BaAg₂S₂ (space group P-3m1, no. 164), holes by HSE06+SOC => Seebeck coefficient at 300 K (doping 1e+18 per cm³) 548 μV/K, Seebeck coefficient at 300 K (doping 1e+19 per cm³) 353 μV/K, Seebeck coefficient at 300 K (doping 1e+20 per cm³) 183 μV/K, Seebeck coefficient at 300 K (doping 1e+21 per cm³) 85 μV/K
Na2AuBi (space group Cmcm), electrons by r²SCAN+SOC (remark: The undoped crystal's own electrons and holes change the coefficient by 10 μV/K or more up to 10¹⁸ per cm³ at 300 K, up to 10¹⁹ at 600 K and up to 10²⁰ at 900 K, and the second set's often at heavier doping and lower temperature too. Those values hang on the gap, and on giving electrons and holes the same relaxation time. r2SCAN usually makes a gap too narrow. HSE06 gives these bands a gap of 0.39 eV) => Seebeck coefficient at 300 K (doping 1e+18 per cm³) -418 μV/K, Seebeck coefficient at 300 K (doping 1e+19 per cm³) -241 μV/K, Seebeck coefficient at 300 K (doping 1e+20 per cm³) -82 μV/K, Seebeck coefficient at 300 K (doping 1e+21 per cm³) -32 μV/K
Ca3MgSe4 (space group P4/mmm), electrons by r²SCAN+SOC => Seebeck coefficient at 300 K (doping 1e+18 per cm³) -448 μV/K, Seebeck coefficient at 300 K (doping 1e+19 per cm³) -252 μV/K, Seebeck coefficient at 300 K (doping 1e+20 per cm³) -79 μV/K, Seebeck coefficient at 300 K (doping 1e+21 per cm³) -27 μV/K
Al₅O₆(BO₃) (space group Cmc2₁, no. 36), conduction-band electrons by r²SCAN+SOC => Seebeck coefficient at 300 K (doping 1e+18 per cm³) -403 μV/K, Seebeck coefficient at 300 K (doping 1e+19 per cm³) -212 μV/K, Seebeck coefficient at 300 K (doping 1e+20 per cm³) -68 μV/K
SrCuScSe₂S (space group Cmcm, no. 63), conduction-band electrons by HSE06+SOC => Seebeck coefficient at 300 K (doping 1e+18 per cm³) -428 μV/K, Seebeck coefficient at 300 K (doping 1e+19 per cm³) -236 μV/K, Seebeck coefficient at 300 K (doping 1e+20 per cm³) -83 μV/K, Seebeck coefficient at 300 K (doping 1e+21 per cm³) -25 μV/K
Sr6N2Te3 (space group I4/mmm), electrons by HSE06+SOC => Seebeck coefficient at 300 K (doping 1e+18 per cm³) -496 μV/K, Seebeck coefficient at 300 K (doping 1e+19 per cm³) -304 μV/K, Seebeck coefficient at 300 K (doping 1e+20 per cm³) -140 μV/K, Seebeck coefficient at 300 K (doping 1e+21 per cm³) -23 μV/K
α-CaZn₂(PO₄)₂, conduction-band electrons by HSE06+SOC => Seebeck coefficient at 300 K (doping 1e+18 per cm³) -408 μV/K, Seebeck coefficient at 300 K (doping 1e+19 per cm³) -217 μV/K, Seebeck coefficient at 300 K (doping 1e+20 per cm³) -71 μV/K
RbHoS₂ (space group R-3m, no. 166), holes by r²SCAN+SOC => Seebeck coefficient at 300 K (doping 1e+18 per cm³) 503 μV/K, Seebeck coefficient at 300 K (doping 1e+19 per cm³) 311 μV/K, Seebeck coefficient at 300 K (doping 1e+20 per cm³) 155 μV/K, Seebeck coefficient at 300 K (doping 1e+21 per cm³) 47 μV/K
BaTe₃O₈ (space group C2/c, no. 15), conduction-band electrons by HSE06+SOC => Seebeck coefficient at 300 K (doping 1e+18 per cm³) -501 μV/K, Seebeck coefficient at 300 K (doping 1e+19 per cm³) -314 μV/K, Seebeck coefficient at 300 K (doping 1e+20 per cm³) -177 μV/K, Seebeck coefficient at 300 K (doping 1e+21 per cm³) -54 μV/K
Ba₂Ca₂BiPO (space group I4mm, no. 107), holes by HSE06+SOC => Seebeck coefficient at 300 K (doping 1e+18 per cm³) 384 μV/K, Seebeck coefficient at 300 K (doping 1e+19 per cm³) 199 μV/K, Seebeck coefficient at 300 K (doping 1e+20 per cm³) 57 μV/K
CaLaON (space group P4/mmm, no. 123), conduction-band electrons by r²SCAN+SOC (remark: The undoped crystal's own electrons and holes change the coefficient by 10 μV/K or more up to 10¹⁹ per cm³ at 600 K and up to 10¹⁹ at 900 K, and the second set's often at heavier doping and lower temperature too. Those values hang on the gap, and on giving electrons and holes the same relaxation time. r2SCAN usually makes a gap too narrow. HSE06 gives these bands a gap of 0.90 eV) => Seebeck coefficient at 300 K (doping 1e+18 per cm³) -402 μV/K, Seebeck coefficient at 300 K (doping 1e+19 per cm³) -213 μV/K, Seebeck coefficient at 300 K (doping 1e+20 per cm³) -71 μV/K, Seebeck coefficient at 300 K (doping 1e+21 per cm³) -33 μV/K
Mg2GaPN4 (space group Pmn21), electrons by HSE06+SOC => Seebeck coefficient at 300 K (doping 1e+18 per cm³) -354 μV/K, Seebeck coefficient at 300 K (doping 1e+19 per cm³) -169 μV/K, Seebeck coefficient at 300 K (doping 1e+20 per cm³) -49 μV/K
Ga4SnSb2Se (space group I-42m), holes by r²SCAN+SOC (remark: The undoped crystal's own electrons and holes change the coefficient by 10 μV/K or more up to 10¹⁹ per cm³ at 600 K and up to 10¹⁹ at 900 K, and the second set's often at heavier doping and lower temperature too. Those values, of which some even have their sign reversed, hang on the gap, and on giving electrons and holes the same relaxation time. r2SCAN usually makes a gap too narrow. HSE06 gives these bands a gap of 0.59 eV) => Seebeck coefficient at 300 K (doping 1e+18 per cm³) 390 μV/K, Seebeck coefficient at 300 K (doping 1e+19 per cm³) 215 μV/K, Seebeck coefficient at 300 K (doping 1e+20 per cm³) 92 μV/K, Seebeck coefficient at 300 K (doping 1e+21 per cm³) 38 μV/K
NaBr·2H₂O (space group P2₁/c, no. 14), holes by r²SCAN+SOC (remark: The holes are so heavy that they may hop rather than move in bands, which the calculation assumes) => Seebeck coefficient at 300 K (doping 1e+18 per cm³) 744 μV/K, Seebeck coefficient at 300 K (doping 1e+19 per cm³) 546 μV/K, Seebeck coefficient at 300 K (doping 1e+20 per cm³) 348 μV/K, Seebeck coefficient at 300 K (doping 1e+21 per cm³) 150 μV/K
C15 Laves phase BaPd₂, conduction-band electrons by HSE06+SOC => Seebeck coefficient at 300 K (doping 1e+18 per cm³) -29 μV/K, Seebeck coefficient at 300 K (doping 1e+19 per cm³) -29 μV/K, Seebeck coefficient at 300 K (doping 1e+20 per cm³) -30 μV/K, Seebeck coefficient at 300 K (doping 1e+21 per cm³) -30 μV/K
Ca2MgWN4 (space group Pmn21), electrons by r²SCAN+SOC => Seebeck coefficient at 300 K (doping 1e+18 per cm³) -592 μV/K, Seebeck coefficient at 300 K (doping 1e+19 per cm³) -395 μV/K, Seebeck coefficient at 300 K (doping 1e+20 per cm³) -211 μV/K, Seebeck coefficient at 300 K (doping 1e+21 per cm³) -72 μV/K
ScGeF₇ (space group P2₁/m, no. 11), holes by HSE06+SOC (remark: The holes are so heavy that they may hop rather than move in bands, which the calculation assumes) => Seebeck coefficient at 300 K (doping 1e+18 per cm³) 708 μV/K, Seebeck coefficient at 300 K (doping 1e+19 per cm³) 510 μV/K, Seebeck coefficient at 300 K (doping 1e+20 per cm³) 315 μV/K, Seebeck coefficient at 300 K (doping 1e+21 per cm³) 147 μV/K
CuPS3 (space group P42/mnm), holes by r²SCAN+SOC (remark: The undoped crystal's own electrons and holes change the coefficient by 10 μV/K or more up to 10¹⁸ per cm³ at 900 K, and the second set's often at heavier doping and lower temperature too. Those values hang on the gap, and on giving electrons and holes the same relaxation time. r2SCAN usually makes a gap too narrow. HSE06 gives these bands a gap of 2.23 eV) => Seebeck coefficient at 300 K (doping 1e+18 per cm³) 662 μV/K, Seebeck coefficient at 300 K (doping 1e+19 per cm³) 464 μV/K, Seebeck coefficient at 300 K (doping 1e+20 per cm³) 270 μV/K, Seebeck coefficient at 300 K (doping 1e+21 per cm³) 111 μV/K
Ba₂RhTeO₆ (space group R-3m, no. 166), holes by r²SCAN+SOC (remark: The undoped crystal's own electrons and holes change the coefficient by 10 μV/K or more up to 10¹⁸ per cm³ at 900 K, and the second set's often at heavier doping and lower temperature too. Those values hang on the gap, and on giving electrons and holes the same relaxation time. r2SCAN usually makes a gap too narrow. HSE06 gives these bands a gap of 1.47 eV) => Seebeck coefficient at 300 K (doping 1e+18 per cm³) 407 μV/K, Seebeck coefficient at 300 K (doping 1e+19 per cm³) 218 μV/K, Seebeck coefficient at 300 K (doping 1e+20 per cm³) 75 μV/K
BaZnSn₂F₈ (space group P-1, no. 2), conduction-band electrons by r²SCAN+SOC => Seebeck coefficient at 300 K (doping 1e+18 per cm³) -574 μV/K, Seebeck coefficient at 300 K (doping 1e+19 per cm³) -379 μV/K, Seebeck coefficient at 300 K (doping 1e+20 per cm³) -198 μV/K, Seebeck coefficient at 300 K (doping 1e+21 per cm³) -81 μV/K
stannite Cu₂ZnSiS₄, conduction-band electrons by HSE06+SOC => Seebeck coefficient at 300 K (doping 1e+18 per cm³) -315 μV/K, Seebeck coefficient at 300 K (doping 1e+19 per cm³) -137 μV/K, Seebeck coefficient at 300 K (doping 1e+20 per cm³) -41 μV/K
InAsTe3 (space group P21/m), holes by HSE06+SOC => Seebeck coefficient at 300 K (doping 1e+18 per cm³) 12 μV/K, Seebeck coefficient at 300 K (doping 1e+19 per cm³) 280 μV/K, Seebeck coefficient at 300 K (doping 1e+20 per cm³) 188 μV/K, Seebeck coefficient at 300 K (doping 1e+21 per cm³) 63 μV/K
Bi₂Te₃ (space group P-3m1, no. 164), holes by r²SCAN+SOC (remark: The undoped crystal's own electrons and holes change the coefficient by 10 μV/K or more up to 10¹⁹ per cm³ at 300 K, up to 10²⁰ at 600 K and up to 10²⁰ at 900 K, and the second set's often at heavier doping and lower temperature too. Those values, of which some even have their sign reversed, hang on the gap, and on giving electrons and holes the same relaxation time. r2SCAN usually makes a gap too narrow. HSE06 gives these bands a gap of 0.11 eV) => Seebeck coefficient at 300 K (doping 1e+18 per cm³) 9 μV/K, Seebeck coefficient at 300 K (doping 1e+19 per cm³) 258 μV/K, Seebeck coefficient at 300 K (doping 1e+20 per cm³) 121 μV/K, Seebeck coefficient at 300 K (doping 1e+21 per cm³) 57 μV/K
Ta₃S₂ (space group Aem2, no. 39), conduction-band electrons by r²SCAN+SOC (remark: The undoped crystal's own electrons and holes change the coefficient by 10 μV/K or more up to 10²⁰ per cm³ at 300 K, up to 10²⁰ at 600 K and up to 10²¹ at 900 K, and the second set's often at heavier doping and lower temperature too. Those values, of which some even have their sign reversed, hang on the overlap, and on giving electrons and holes the same relaxation time. r2SCAN can close a real gap. HSE06 gives these bands no gap) => Seebeck coefficient at 300 K (doping 1e+18 per cm³) 4 μV/K, Seebeck coefficient at 300 K (doping 1e+19 per cm³) -1 μV/K, Seebeck coefficient at 300 K (doping 1e+20 per cm³) -42 μV/K, Seebeck coefficient at 300 K (doping 1e+21 per cm³) -19 μV/K